Computed values

According to PBEsol (partly with r2SCAN force constants) + T-matrix and Boltzmann transport, a platinum-for-carbon substitution in 3C-SiC (neutral, defect concentration 1 × 10²⁰ cm⁻³) (remark: the same calculation in r2SCAN missed its lab check; from a small supercell, whose images affect the defect strongly) has a lattice thermal conductivity κ$_{L}$ at 200 K of 160 W/m-K, a lattice thermal conductivity κ$_{L}$ at 400 K of 118 W/m-K and a lattice thermal conductivity κ$_{L}$ at 600 K of 92.6 W/m-K.